First-principles data

Q: What does PBEsol+U give for a Sb-for-vanadium substitution in Y₂VO₅ (C2/c) (1-in-4 replacement)?
A: The total magnetic moment per cell is 2.001 μ_B and the maximum local spin moment is 0.965 μ_B.